First-principles data

## Hf3ZrO (space group Pm-3m, cubic)
PBEsol results
remark: without LO-TO splitting
highest optical phonon frequency at Γ: 459 cm-1

## Hf2CuAl (space group Amm2, orthorhombic)
HSE06 results
remark: without LO-TO splitting
highest optical phonon frequency at Γ: 346 cm-1

## CaGa2O4 (space group P21)
SevenNet-0+D3(BJ) (machine-learned potential) results
remark: without LO-TO splitting
highest optical phonon frequency at Γ: 740 cm-1

## SrCaTe2 (space group R3m)
PBEsol results
remark: without LO-TO splitting
highest optical phonon frequency at Γ: 207 cm-1